First-principles data

compound	space group	system	theory	remark	result
4H-silicon carbide	-	carbon vacancy adjacent to fluorine on the carbon site (V_C–F_C), 4H polytype, charge +2, spin 1/2, on the quasi-cubic site of C and the quasi-cubic site of C, about C1 symmetry, nucleus: Si with 2 C at 2.01 to 2.04 Å and 3 Si at 2.35 to 2.65 Å, 2.65 Å from the atom with the most spin	DD-PBE0 on HSE06 geometries	-	net spin on the atom (in its Voronoi cell) 0.104 electrons
beta-silicon nitride	P63/m	iron interstitial (Fe_i), charge -2, spin 1, about Cs symmetry, nucleus: Si with 4 N at 1.79 to 1.89 Å and 1 Fe at 2.29 Å, 2.29 Å from the atom with the most spin, mean of 2 alike	HSE06 hybrid DFT	-	net spin on the atom (in its Voronoi cell) -0.111 electrons; net s spin on the atom (in its PAW sphere) -0.015 electrons; net p spin on the atom (in its PAW sphere) -0.031 electrons; net d spin on the atom (in its PAW sphere) -0.015 electrons
silicon (Si)	-	cobalt interstitial adjacent to a substitutional germanium dopant (Co_i–Ge_Si), charge +1, spin 1, about C2v symmetry, nucleus: Si with 3 Si at 2.35 Å and 1 Ge at 2.39 Å, 4.58 Å from the atom with the most spin, mean of 2 alike	HSE06 hybrid DFT	-	net spin on the atom (in its Voronoi cell) 0.006 electrons; net s spin on the atom (in its PAW sphere) 0.001 electrons; net p spin on the atom (in its PAW sphere) 0.003 electrons
quartz (silicon dioxide)	P3221	nitrogen on the oxygen site adjacent to carbon on the oxygen site (N_O–C_O), charge 0, spin 1/2, about C1 symmetry, nucleus: Si with 3 O at 1.62 to 1.64 Å and 1 C at 1.87 Å, 1.87 Å from the atom with the most spin	r2SCAN on HSE06 geometries	-	net spin on the atom (in its Voronoi cell) 0.020 electrons
sinoite (disilicon dinitride oxide)	-	nitrogen vacancy adjacent to fluorine on the oxygen site (V_N–F_O), charge +1, spin 1/2, about C1 symmetry, nucleus: Si with 1 O at 1.62 Å and 3 N at 1.71 to 1.72 Å, 2.92 Å from the atom with the most spin	r2SCAN on HSE06 geometries	this charge is never the stable one	net spin on the atom (in its Voronoi cell) 0.009 electrons
α-aluminum oxide	-	nitrogen interstitial (N_i), charge +1, spin 1, about C1 symmetry, nucleus: Al with 5 O at 1.78 to 2.00 Å and 1 N at 1.90 Å, 1.9 Å from the atom with the most spin	r2SCAN on HSE06 geometries	a lower, rearranged state exists; the ground state is unsure	net spin on the atom (in its Voronoi cell) 0.029 electrons
ordered Hf0.5Zr0.5O2	Pc	aluminum on the hafnium site (Al_Hf), polar orthorhombic phase, Hf and Zr in alternate (001) planes, charge 0, spin 1/2, about C1 symmetry, nucleus: Hf with 7 O at 2.01 to 2.44 Å, 2.44 Å from the atom with the most spin	PBEsol on HSE06 geometries	a lower, rearranged state exists	net spin on the atom (in its Voronoi cell) -0.007 electrons
InGaZnO4	P2/m	Sn on Ga's site next to interstitial F, Ga and Zn ordered in rows, charge +1, spin 1/2, about Cs symmetry, nucleus: F with 2 Zn at 1.95 Å and 1 Sn at 2.07 Å, part of the defect, 2.29 Å from the atom with the most spin	r2SCAN on HSE06 geometries	-	net spin on the atom (in its Voronoi cell) 0.024 electrons
rutile titania	P42/mnm	hydrogen interstitial adjacent to a hydrogen interstitial (H_i–H_i), charge 0, spin 1, about C1 symmetry, nucleus: O with 3 Ti at 1.88 to 2.03 Å, 2.03 Å from the atom with the most spin	r2SCAN on HSE06 geometries	-	net spin on the atom (in its Voronoi cell) 0.009 electrons
m-hafnia	-	titanium interstitial (Ti_i), charge -1, spin 1/2, about C1 symmetry, nucleus: Hf with 7 O at 2.03 to 2.25 Å, 5.15 Å from the atom with the most spin	HSE06 hybrid DFT	-	net spin on the atom (in its Voronoi cell) 0.007 electrons; net d spin on the atom (in its PAW sphere) 0.007 electrons
gallium(III) phosphide (GaP)	-	gallium vacancy (V_Ga), charge -1, spin 1, about C3v symmetry, nucleus: Ga with 4 P at 2.36 to 2.39 Å, 2.36 Å from the atom with the most spin, mean of 6 alike	HSE06 hybrid DFT	-	net spin on the atom (in its Voronoi cell) 0.017 electrons; net s spin on the atom (in its PAW sphere) -0.001 electrons; net p spin on the atom (in its PAW sphere) 0.007 electrons; net d spin on the atom (in its PAW sphere) 0.009 electrons
diamond (carbon)	-	hydrogen interstitial (H_i), charge 0, spin 1/2, about D3d symmetry, nucleus: C with 1 H at 1.13 Å and 3 C at 1.48 to 1.49 Å, with the most spin, mean of 2 alike	r2SCAN on HSE06 geometries	-	net spin on the atom (in its Voronoi cell) 0.338 electrons
zinc-blende InP	F-43m	vacancy of In, charge 0, spin 1/2, about Cs symmetry, nucleus: P with 4 In at 2.55 to 2.59 Å, 2.59 Å from the atom with the most spin	HSE06 hybrid DFT	a lower, rearranged state exists; the state is in doubt	net spin on the atom (in its Voronoi cell) 0.063 electrons; net s spin on the atom (in its PAW sphere) 0.008 electrons; net p spin on the atom (in its PAW sphere) 0.027 electrons; net d spin on the atom (in its PAW sphere) 0.001 electrons
zincblende Si0.5Ge0.5	-	silicon vacancy (V_Si), an ordered alloy, charge +1, spin 1/2, about C3v symmetry, nucleus: Ge with 3 Si at 2.40 to 2.42 Å, 3.78 Å from the atom with the most spin, mean of 3 alike	PBEsol on HSE06 geometries	sensitive to the k-mesh	net spin on the atom (in its Voronoi cell) 0.038 electrons
zinc(II) oxide (ZnO)	-	platinum on the zinc site (Pt_Zn), charge +2, spin 1, about C3v symmetry, nucleus: Pt with 5 O at 2.00 to 2.03 Å, part of the defect and with the most spin	r2SCAN on HSE06 geometries	the ground state is unsure	net spin on the atom (in its Voronoi cell) 1.005 electrons
aluminum nitride (AlN)	-	phosphorus on the aluminum site (P_Al), charge +1, spin 1/2, about Cs symmetry, nucleus: P with 4 N at 1.75 to 1.84 Å, part of the defect and with the most spin	DD-PBE0 on HSE06 geometries	this charge is never the stable one	net spin on the atom (in its Voronoi cell) 0.368 electrons